* B2 LuZn [Pm-3m]: RPBE + Boltzmann transport with electron-phonon scattering (remark: the same calculation in r2SCAN missed its lab check) phonon-limited electrical resistivity at 295 K 20.0 uOhm cm, electron mean free path λ at 295 K, from the ρλ product and the phonon-limited resistivity 5.44 nm
* Au₂Ba [P6/mmm], r2SCAN-optimized geometry: PBEsol + Boltzmann transport with a constant relaxation time (remark: the same calculation in r2SCAN missed its lab check on Hall coefficients for a constant mean free path) normal Hall coefficient at 295 K (low field along a, negative for n-type conduction) -4.96 ×10⁻¹⁰ m³/C, low-field ordinary Hall coefficient R_H at 295 K for B ∥ c -2.78 ×10⁻¹⁰ m³/C, orientationally averaged weak-field ordinary Hall coefficient at 295 K -4.23 ×10⁻¹⁰ m³/C
* W(110) (clean surface), S atom (in CH3S; bonded to C, and to 3 W of the surface) of reacted MeSH (split into CH3S (on W) and H (on W)), at a coverage of 0.88/nm²: PBEsol ΔSCF on r²SCAN+rVV10 geometries (remark: its lab check passed, but had no case like this; other products may be lower) S 2p3/2 core-level binding energy (CLBE, Fermi-level reference, aligned to one measured peak) 163.13 eV
* an isolated pair of neutral Y and Tl atoms, lowest electronic state found, classical scattering by the repulsive part of the potential, by centre-of-mass energy: scalar-relativistic CCSD(T) (remark: not checked against measurements; less sure, as one determinant describes the pair poorly) transport cross section at 100 eV 5.67 Å², transport cross section at 300 eV 3.57 Å², transport cross section at 1000 eV 2.04 Å², transport cross section at 3000 eV 1.12 Å²
* Si(001) surface with a 2×1 surface unit cell and H termination, reaction PH3(g) + H* → PH2* + H2(g) (exchange with a surface group; the two bonds swap partners) at a surface Ge atom next to Ge, surface cell area 2.36 nm²: ωB97M-V//r²SCAN+rVV10 with a CCSD(T) cluster correction (remark: not checked against measurements) energy of adsorption before reaction, with negative values for bound states -0.27 eV, ΔE_rxn from the separated reactants to the separated products -0.29 eV, reaction energy from separated reactants to adsorbed products, before desorption -0.33 eV, E_des of the gaseous product 0.05 eV
* a regular In-O bond near the interface of amorphous SiO2 on amorphous InGaZnO4 (model 2), 0.4 Å into the amorphous SiO2 from interface 1, total charge 0, reaction: In-O + NH3 → In-NH2 + H-O: r²SCAN+rVV10 (remark: one path at one site in one model; the bonds that change differ from those named; may include a change elsewhere in the stack; not checked against measurements) E_a,fwd 3.10 eV, activation energy of the reverse reaction 0.40 eV, ΔE_rxn 2.70 eV
* gas-phase ligand exchange Ru(C2H5)Cp(CO)2 + Al(CH3)3 → Ru(CH3)Cp(CO)2 + Al(C2H5)(CH3)2: ωB97X-D3(BJ) reacting Ru-C bond length in reactant 1 2.13 Å, first-reactant Mayer bond order for the Ru–C bond that undergoes reaction 0.91, atomic charge of Ru in the first reactant from Hirshfeld population analysis 0.33 e, second reactant's reacting Al–C bond length 1.96 Å, Mayer bond index for the Al-C bond that reacts in the second reactant 1.05, net atomic charge of Al in the second reactant from Hirshfeld analysis 0.59 e
* rutile titanium(IV) oxide [P4₂/mnm], oxygen vacancy, charge +1, spin 1/2, about Cs symmetry, nucleus: O with 3 Ti at 1.87 to 1.99 Å, 1.99 Å from the atom with the most spin: HSE06 (remark: the defect's images may have set the spin's place; its structure isn't quite that of the measured centre) ¹⁷O Fermi contact term 6.84 MHz, ¹⁷O dipolar hyperfine coupling T (A∥ = a_iso + 2T) -3.25 MHz, local spin population from Voronoi analysis 0.017 electrons, spin-up minus spin-down s occupation in the atom's PAW sphere -0.001 electrons, N_p↑ − N_p↓ in the atom's PAW sphere -0.009 electrons
* columbium [Im3̄m], substitutional iridium: r2SCAN relaxation volume in a 216-site supercell -5.8 Å^3, nearest defect atom–Nb distance 2.82 Å, Bader charge of the Ir defect atom -1.97 e
* bare Ru(0001) versus methylated amorphous SiO2 (a model of SiOCH), with 2.8 Si-CH3 and 1.4 OH per nm², initial uptake of tricarbonyl(trimethylenemethane)ruthenium after the inhibitor benzaldehyde (100 Pa; a full layer wherever it stays), precursor at 10 Pa: transition-state theory on rev-vdW-DF2//r²SCAN+rVV10 (no better than guessing on published processes) (remark: this method missed its lab check on sticking probabilities; first steps on ideal surfaces, not a film's selectivity; one patch of a glass that a learned potential made; the slab may have a lower form; this approach missed its lab check on selectivity; uptake on Ru(0001) may be too high; uptake on SiOCH is rough) lg of the substrate-to-substrate uptake rate ratio, Ru(0001) divided by SiOCH, T = 150 °C -7.8
* beta-trisilicon tetranitride, complex formed by carbon replacing nitrogen and carbon replacing nitrogen, charge -1, spin 1/2, on the N site with 3 Si at a mean 1.73 Å and the N site with 3 Si at a mean 1.73 Å, about C3h symmetry, nucleus: Si with 4 N at 1.73 Å, 3.88 Å from the atom with the most spin, mean of 3 alike: HSE06 (remark: this charge is never the stable one) local spin population from Voronoi analysis 0.000 electrons
* monoclinic zirconium(IV) oxide, silicon replacing zirconium, total magnetic moment 1 μB for q = +1 and 0 μB for q = 0, metastable configuration at q = 0: r2SCAN (remark: it has rearranged away from the named sites; from an extrapolated curve; such values missed their lab check) ΔE_rel at q = +1, initial geometry q = 0 1.03 eV, Huang–Rhys factor on the q = +1 potential energy surface, starting from the q = 0 structure 27
* bixbyite diindium trioxide [Ia3̄], interstitial nitrogen atom, charge 0, spin 1/2, about C1 symmetry, nucleus: N with 1 O at 1.34 Å and 3 In at 2.13 to 2.40 Å, part of the defect and with the most spin: HSE06 principal component of A(¹⁴N) with the smallest absolute value -8.79 MHz, principal component of A(¹⁴N) with the second-largest magnitude -11.1 MHz, principal ¹⁴N hyperfine coupling constant of largest magnitude 74.8 MHz, core contribution to A_iso(¹⁴N) -27.9 MHz
* amorphous In-Ga-Zn oxide (In:Ga:Zn = 2:1:1), O atom (of a hydroxyl; neighbours Zn at 2.04 Å (which has 4 O), In at 2.14 Å (6 O), Ga at 2.18 Å (5 O); H at 1.022 Å; 1.02 Å from the defect) at interstitial H (charge +1; as a hydroxyl; nearest metals Zn at 2.4 Å, Ga at 2.5 Å, In at 2.6 Å, In at 2.7 Å and In at 2.7 Å): HSE06 on r²SCAN geometries (remark: such values missed their lab check; a learned potential made the glass) NQCC C_Q for ¹⁷O -2.94 MHz, η (EFG) 0.30
* Zn at the Σ3 (111)[1-10] symmetric tilt grain boundary in bcc Mo, substituting for Mo, 1.45 solute atoms per nm²: PBEsol + Landauer transport (remark: the same calculation in r2SCAN missed its lab check on pure metals' clean boundaries; may not be converged) added area-specific resistance vs. the undoped boundary 0.035 fΩ m², specific resistance 0.808 fΩ m², ⟨R⟩, average electron reflection probability 50.3 %, Landauer conductance per unit area 0.6227 ×10¹⁵ S/m²
* gas-phase negative ion formation via e⁻ + GeH₂(PH₃) → GeH(PH₃) + H⁻: ωB97M-V//ωB97X-D3(BJ) (remark: not checked against measurements) 0 K thermochemical limit for the reaction 2.16 eV
* Sn₃Sc₅ [P6₃/mcm], r2SCAN-optimized geometry: LAK average Fermi velocity 2.17 ×10⁵ m/s
* amorphous SiO2 with 4.1 OH per nm², B atom (in BCl2; bonded to 2 Cl, and to O of the surface) of the adsorbed product of the step O-H* + BCl3 → O-BCl2* + HCl, coverage 0.69 per nm²: r²SCAN ΔSCF on r²SCAN+rVV10 geometries (remark: not checked against measurements; one small patch, and a learned potential made the glass; the surface is metastable, as it has a lower form; the product may have lower forms) B 1s core-level shift with respect to B bound to 3 Cl atoms in gaseous BCl₃ -0.58 eV, initial-state contribution to the B 1s core-level shift relative to B bonded to 3 Cl in gas-phase BCl₃ -0.12 eV, final-state effect on the B 1s core-electron binding energy shift from B bonded to 3 Cl in gaseous BCl₃ -0.46 eV
* otherwise adsorbate-free β2(2×4) GaAs(001), reaction AsH3(g) + CH3* → AsH2* + CH4(g) (exchange with a surface group; the molecule's H atom bonds to the surface group's C atom, and the rest of the molecule stays on the surface) at a surface Ga atom at the trench's edge, H adsorbed on a neighbouring As atom, 2.55 nm² slab cell: ωB97M-V//r²SCAN+rVV10 (remark: not checked against measurements) barrier height referenced to the adsorbed state 1.66 eV, transition state energy with respect to the isolated reactants 0.99 eV, reverse activation barrier measured from the adsorbed final state 1.45 eV
* gas-phase dissociation ZnCl2(C2H4)⁺ (in loosely held pieces) → ZnCl2⁺ + C2H4: ωB97M-V//ωB97X-D3(BJ) (remark: not checked against measurements; DFT may falsely share the charge between the ion's pieces) fragmentation energy at 0 K 2.21 eV
* free-standing (100) slab of polar orthorhombic (Pca21) HfO₂ with 6 cation layers, polar axis c, 1×2 cell, bare, doped with 1 Al for Hf and 1 interstitial H per 51 Å² cell, dopants in the second cation layer: PBEsol on r²SCAN+rVV10 geometries (remark: the same calculation in r2SCAN+rVV10 missed its lab check; includes a lasting rearrangement of the host; the doped film is only metastable with the dopants in the middle) energy of segregation from the centre of the film (negative if exothermic) -0.916 eV per Al
* gaseous [Ti(vinyl)4]2: PBE0-D3(BJ) μ 2.93 D, E_HOMO -6.62 eV, computed ΔE_HOMO-LUMO 4.03 eV, vibrational zero-point energy 870.4 kJ mol⁻¹, S⦵(298 K) 733 J/(mol K), strongest infrared absorption peak, harmonic wavenumber 447 1/cm
* gaseous ZnCl(OMe), name: chloro(methoxo)zinc: ωB97M-V//ωB97X-D3(BJ) (remark: not checked against measurements) vertical ionisation energy (VIE) 10.12 eV, adiabatic IE 9.72 eV, electron affinity (adiabatic) 0.78 eV, anion VDE 2.10 eV
* one W atom on a free-standing trigonal-prismatic (1H) NbS₂ monolayer lacking one S atom in the upper face and the S atom directly beneath it: RPBE on rev-vdW-DF2 geometries (remark: the same calculation in r2SCAN+rVV10 missed its lab check) E_ads at the most favorable site, referenced to the isolated atom, positive for binding 6.05 eV, energy at the penetration transition state, referenced to the free atom -3.90 eV, most favourable site energy, adatom on the perfect sheet taken as zero 0.22 eV, transition-state energy for passing through the sheet, relative to an adatom on the pristine sheet 2.37 eV
* NiAl₃ [Pnma], relaxed using the r2SCAN functional, c the shortest axis and b the longest: HSE06 G/A (ballistic) across (111) 0.491 ×10¹⁵ S/m²
* SiH₂F⁺ formation from gas-phase SiH₂FI (e⁻ + SiH₂FI → SiH₂F⁺ + I + 2e⁻): ωB97M-V//ωB97X-D3(BJ) (remark: not checked against measurements) 0 K thermochemical limit for the reaction 11.22 eV
* Ru(0001) (clean surface), O atom (bonded to C and Al, and to Ru of the surface) of intact adsorbed AlMe2(OiPr), at a coverage of 0.99/nm²: r²SCAN on r²SCAN+rVV10 geometries (remark: at best metastable, as a reacted form is lower) ground-state partial charge on O from Bader analysis -1.32 e, Bader atomic charge q(O) in the core-hole final state, hole charge counted -0.81 e, number of electrons gained by the adsorbate on core-hole formation from Bader analysis, which overestimates the charge transfer 0.51
* amorphous Si4O5N2, one N2 molecule, at one cell's bottleneck, in a ring of 6 Si, 3 N and 3 O atoms, centred 2.06 Å from the nearest atom of the undisturbed glass, closest contact N to N 2.38 Å, at the transition state: r²SCAN+rVV10 (remark: a learned potential made the glass) rigid-host harmonic ω_max of the guest 2450 1/cm, 2nd highest guest harmonic frequency in the frozen-host approximation 420 1/cm, 3rd highest harmonic frequency from the guest-only partial Hessian 410 1/cm, ω_harm of the guest (4th highest mode, fixed host) 270 1/cm, ω_harm of the guest (5th highest mode, fixed host) 180 1/cm
* SiBr₃CH₃* on tetragonal MoSi₂(110) (Mo/Si termination): detailed balance with unit sticking on r²SCAN+rVV10//rev-vdW-DF2 (remark: the same calculation in rev-vdW-DF2 missed its lab check on binding energies) common logarithm of the desorption rate coefficient k_des in s⁻¹ at 200 °C -5.4, common logarithm of the desorption rate coefficient k_des in s⁻¹ at 300 °C -1.5, common logarithm of the desorption rate coefficient k_des in s⁻¹ at 400 °C 1.2
* gas-phase reaction of Ru(CO)₃ with H₂ giving the oxidative-addition product RuH₂(CO)₃: ωB97X-D3(BJ) relative entropy ΔS of the singlet TS in step 2 of 2 at 298 K and 1 bar (separated reactants as zero) -115.9 J/(mol K), zero-point correction to the barrier measured from the separated reactants for step 2 of 2 on the singlet pathway 15.0 kJ mol⁻¹
* amorphous multicomponent oxide with In, Ga and Zn cations in a mole ratio of 10:1:1, O atom (bonded to 3 In and 1 Zn; 3.96 Å from the defect) at an O vacancy holding one H (charge +1; as H on metal; the missing O was bonded to 3 In; nearest metals In at 2.1 Å, In at 2.3 Å, In at 2.4 Å, In at 2.9 Å and Zn at 3.2 Å): r2SCAN (remark: not checked against measurements; a learned potential made the glass; without the cell's charged background, about 0.2 eV higher per unit of positive charge; with the core hole its sign may differ) initial-state chemical shift of the O 1s binding energy from its mean in the defect-free film 0.08 eV, defect-induced initial-state shift in the O 1s binding energy of the same atom -0.02 eV
* interstitial oxygen in amorphous indium gallium zinc oxide (In:Ga:Zn = 3:1:1), site geometry at q = 0: peroxide, O(1)–Ga 2.08 Å, O(1)–In 2.11 Å, O(2)–In 2.18, 2.24, 2.43 Å, E_F = E_C, ½O₂ reference: r2SCAN (remark: a learned potential made the glass; not checked against measurements, and a related check on crystals missed; a single hole may be bound too weakly; one site in one model; a lower form of another sort isn't counted) formation energy in charge state -1 0.21 eV